## BaPd₃Si₅ (space group Amm2)
DFT (r2SCAN) results
magnetic moment: 0.00 μB per atom

## Cu₃MoO₆ (space group P1̄)
DFT (r2SCAN) results
remark: the magnetic order is undecided
magnetic moment: 0.10 μB per atom

## Bi₂IrSe₅ (space group P1̄)
HSE06+D3 results
magnetic moment: 0.00 μB per atom

## Cu3AlO6 (space group Pmma)
DFT (r2SCAN) results
magnetic moment: 0.12 μB per atom

## NiAlSb (space group P2₁/m)
r2SCAN+rVV10 results
magnetic moment: 0.00 μB per atom

## AgAl₃O₅ (space group P3̄m1)
DFT (r2SCAN) results
magnetic moment: 0.00 μB per atom

## Mg₄MnV₃(PO₄)₄(OH)F₃ (space group P1)
r2SCAN+U results
magnetic moment: 0.00 μB per atom

## Au₂WSiTe₅ (space group P1)
r2SCAN+rVV10 results
magnetic moment: 0.00 μB per atom

## NiSi₃ (space group R3̄m)
DFT (r2SCAN) results
magnetic moment: 0.00 μB per atom

## Nb3V2Ge (space group C2)
DFT (r2SCAN) results
magnetic moment: 0.00 μB per atom

## YNbO₃ (space group Pnma)
DFT (r2SCAN) results
magnetic moment: 0.00 μB per atom

## AsTeSe (space group P1)
optB86b-vdW results
magnetic moment: 0.00 μB per atom